formula & symmetry & case & method & remark & result \\
\hline
hydroxylated monoclinic HfO$_{2}$ (-111) facet with 2.3 terminal OH and 2.3 μ-OH groups per nm² & - & Br atom (in Br3Hf; bonded to Hf, and to Hf of the surface; Br-Hf 2.66 Å, Br-surface Hf 2.87 Å) of the adsorbed product of the step O-H* + HfBr4 → O-HfBr3* + HBr, surface coverage 0.76 nm⁻² & HSE06 ΔSCF on r²SCAN+rVV10 geometries & not checked against measurements; the product may have lower forms & core-level Br 3d5/2 binding-energy shift (relative to Br bonded to Hf in gaseous HfBr4) -2.07 eV \\
perovskite polymorph of LaLuO$_{3}$ & - & monodomain P21/m phase under -3% (001) epitaxial strain, pseudocubic axes chosen so that a ≤ b, 0 K, lattice vectors fixed & GGA-PBEsol & not checked against measurements & permittivity between fields of ±1 MV/cm (normal to the film) 37.8; polarization induced by 1 MV/cm (normal to the film) 3.25 μC/cm²; energy density stored at 1 MV/cm (normal to the film) 1.65 J/cm³ \\
amorphous Si$_{3}$N$_{4}$, surface groups: 4.3 NH$_{2}$/nm² + 4.3 NH/nm² & - & Mo(C6H6)2 adsorbed on a full inhibitor layer of acetic acid (bound by AcOH + NH2* → C2H3O2* + NH3; 4.3 per nm²), 1.16 nm² slab cell, gas phase at 10 Pa & transition-state theory on optB88-vdW//r²SCAN+rVV10 & not checked against measurements; a structure isn't fully relaxed; one patch of a glass that a learned potential made; the slab has a lower form; with estimated vibrations & log10 of the equilibrium fractional coverage by the intact molecule, ignoring reactions (250 °C) -4.4 \\
the gas-phase dissociative electron attachment e⁻ + NiOCl → NiO⁻ + Cl & - & - & PBE0-D3(BJ)//ωB97X-D3(BJ) & not checked against measurements; a ground state's spin is unsure & thermochemical threshold energy at 0 K 2.22 eV \\
the aqueous cleavage of the Si-N bond of Si(NH2)3-N(CH3)SiH3 (a cluster model of SiCN) by OH⁻ & - & 3 further explicit waters, etchant at 1 mol/L, an alternative to the lowest path found, associative path & LC-ωPBE-D3(BJ)/SMD//B3LYP-D4 & this method missed its lab check; ωB97M-V's Si-N barriers are far below those from measured etch rates & Gibbs energy barrier at 25 °C (largest rise from the reactants or any minimum reached first) 70.7 kJ/mol \\
the gas-phase dissociation AlO(OH)⁺ → Al(OH)⁺ + O & - & - & ωB97M-V//ωB97X-D3(BJ) & not checked against measurements & dissociation energy at 0 K 3.66 eV \\
perovskite SrHfO3 with 2 Ta for Hf and 1 Sr vacancy in 8 formula units & - & lowest arrangement found, stress-free, space group P1, pseudocubic axes a ≤ b ≤ c & DFT-LDA & the same calculation in PBEsol on the r2SCAN+rVV10 structure missed its lab check & optical permittivity along a 4.57; optical permittivity along b 4.56; optical permittivity along c 4.62 \\
In-Ga-Zn oxide (amorphous, 10:1:1 metal atomic ratio) & - & O atom (of a hydroxyl; neighbours In at 2.12 Å (which has 6 O), In at 2.27 Å (5 O), In at 2.31 Å (6 O); H at 1.002 Å; 1.0 Å from the defect) at interstitial H (charge +1; as a hydroxyl; nearest metals In at 2.7 Å, In at 2.7 Å, In at 2.8 Å, In at 2.8 Å and In at 2.9 Å) & r²SCAN with half a core hole & such values missed their lab check; a learned potential made the glass & shift of the onset of the O K-edge absorption (relative to the same atom without the defect) 2.19 eV; shift of the centroid of the O K-edge absorption (relative to the same atom without the defect) 1.69 eV \\
an extra Li atom in amorphous sp²-bonded BN & - & charge +1, mean over cells & PBEsol on r²SCAN geometries & not checked against measurements; the glass is a bond-switching model & barrier to migrate 10 Å from its lowest site 1.27 eV \\
In-Ga-Zn oxide (amorphous, 3:1:1 metal atomic ratio) & - & In atom (bonded to 5 O; 3.55 Å from the defect) at an O vacancy holding one H (charge +1; as H on metal; the missing O was bonded to 2 In, 1 Ga and 1 Zn; nearest metals Ga at 1.9 Å, In at 2.4 Å, In at 2.5 Å, Zn at 2.6 Å and In at 3.4 Å) & r²SCAN & such values missed their lab check, which had only other elements; a learned potential made the glass & quadrupole coupling C_Q of ¹¹⁵In 188 MHz; field-gradient asymmetry η 0.84 \\
N on O's site in amorphous InGaZnO4 & - & at an O site originally bonded to Ga at 1.83 Å, Zn at 1.93 Å, Zn at 1.96 Å & HSE & a learned potential made the glass; not checked against measurements, and a related check on crystals missed; a single hole may be bound too weakly; one site in one model; includes a lasting rearrangement of the glass & effective correlation energy U 0.78 eV \\
zinc-blende GaAs & F-43m & interstitial O, charge -2, no free-carrier scattering, 1e20 defects/cm³ & PBEsol (partly with r²SCAN force constants) + T-matrix and Boltzmann transport & the same calculation in r2SCAN missed its lab check on dopants that give free carriers; the defect's scattering is probably a little low & lattice thermal conductivity at 200 K 28.2 W/(m K); lattice thermal conductivity at 400 K 16.1 W/(m K); lattice thermal conductivity at 600 K 11.3 W/(m K) \\
Ag & Fm-3m & slip by 1/6[11-2] on (111), beside an intrinsic fault, as in twinning & RPBE on r²SCAN geometries & not checked against measurements & unstable stacking fault energy (relaxed only along the normal, relative to the perfect crystal) 90.0 mJ/m²; fault energy after the whole slip (relaxed only along the normal, relative to the perfect crystal) 14.7 mJ/m² \\
an isolated pair of neutral Ni and Cd atoms & - & lowest electronic state found & scalar-relativistic r²SCAN & - & highest occupied orbital energy (1.3 Å apart) -4.00 eV; highest occupied orbital energy (1.4 Å apart) -3.85 eV; highest occupied orbital energy (1.5 Å apart) -3.78 eV; highest occupied orbital energy (1.6 Å apart) -3.71 eV; highest occupied orbital energy (1.8 Å apart) -3.48 eV; highest occupied orbital energy (2 Å apart) -4.23 eV \\
wurtzite GaN alloyed with Li and Si at 4.17% and 8.33% of the cation sites, respectively & - & no applied stress, one SQS realization with cell contents Ga$_{42}$Si$_{4}$Li$_{2}$N$_{48}$, uniformly poled (one domain) & r²SCAN+rVV10 & - & clamped-ion piezoelectric constant e33 -0.83 C/m²; internal-strain part of the piezoelectric constant e33 1.64 C/m²; clamped-ion elastic constant C33 471 GPa \\
cubic Ge (germanium) & Fd-3m, cubic & under (001)[110] shear, all other stress components relaxed & r²SCAN & - & strain energy (at 21% shear strain) 183.1 meV/atom; strain energy (at 24.5% shear strain) 238.7 meV/atom; strain energy (at 26.8% shear strain) 276.8 meV/atom; strain energy (at 28% shear strain) 296.4 meV/atom; strain energy (at 29.8% shear strain) 324.7 meV/atom; strain energy (at 31.5% shear strain) 352.9 meV/atom \\
gas-phase ion-pair formation e⁻ + HfCl2(NMe2) → HfCl(NMe2)⁺ + Cl⁻ + e⁻ & - & - & B2GP-PLYP-D3(BJ)//ωB97X-D3(BJ) & not checked against measurements & thermochemical threshold energy at 0 K 8.19 eV \\
CHC adsorbed on N-terminated ε-TaN(10-11) & - & - & r²SCAN+rVV10//rev-vdW-DF2 & the same calculation in rev-vdW-DF2 missed its lab check & formation energy (against CH4(g) and H2(g)) 2.04 eV \\
a-InZnO (In:Zn = 1:5) & - & O atom (of a hydroxyl; neighbours Zn at 1.99 Å (which has 4 O), Zn at 2.04 Å (4 O), Zn at 2.10 Å (5 O); H at 0.966 Å; 0.97 Å from the defect) at interstitial H (charge +1; as a hydroxyl; nearest metals Zn at 2.3 Å, Zn at 2.4 Å, Zn at 2.4 Å, Zn at 2.5 Å and Zn at 2.9 Å) & r²SCAN ΔSCF & a learned potential made the glass; includes a lasting rearrangement of the glass; without the cell's charged background, about 0.2 eV higher per unit of positive charge & core-level O 1s binding-energy shift (relative to its element's mean in the defect-free film) 1.70 eV \\
CH$_{2}$CHC(CCH)CHC adsorbate on Ru(10-15) & - & - & RPBE//rev-vdW-DF2 & the same calculation in rev-vdW-DF2 missed its lab check & formation energy (against CH4(g) and H2(g)) 8.41 eV \\
hexagonal GaN (gallium nitride) & P6$_{3}$mc, hexagonal & hexagonal wurtzite, tensile loading parallel to [0001], cell otherwise free to deform & GGA-PBEsol & - & true tensile stress (at 1% tensile strain) 3.41 GPa; true tensile stress (at 2.5% tensile strain) 8.53 GPa; true tensile stress (at 5% tensile strain) 16.6 GPa; true tensile stress (at 7.5% tensile strain) 23.8 GPa; true tensile stress (at 10% tensile strain) 29.6 GPa; true tensile stress (at 12.5% tensile strain) 33.2 GPa \\
gas-phase reaction ZrF4(PH3) → ZrF4 + PH3 & - & - & r²SCAN-D4//PBE0-D3(BJ) & not checked against measurements & bond dissociation enthalpy at 298 K 36.9 kJ/mol \\
a-GaZnO (Ga:Zn = 1:1) & - & Zn atom (neighbours O at 1.93, 1.95, 1.95 and 2.11 Å; nearest metal Zn at 2.75 Å; 3.79 Å from the defect) at an O vacancy (charge +1; the missing O was bonded to 1 Ga and 2 Zn; nearest metals Ga at 1.6 Å, Zn at 1.8 Å, Zn at 2.3 Å, Ga at 3.1 Å and Ga at 3.5 Å) & HSE06 on r²SCAN geometries & a learned potential made the glass; this form is never the stable one in HSE06 & net s spin on the atom (in its PAW sphere) -0.001 electrons; net p spin on the atom (in its PAW sphere) -0.001 electrons; net d spin on the atom (in its PAW sphere) 0.001 electrons \\
reaction NH3* + F* → NH2* + HF* on Rh(111) precovered with 6.0 N per nm² & - & A = 1.01 nm² & rev-vdW-DF2 & not checked against measurements; the layer rearranges into a lower form than its reference; the layer has a lower arrangement that the search missed & reaction energy (each species adsorbed separately) 0.50 eV \\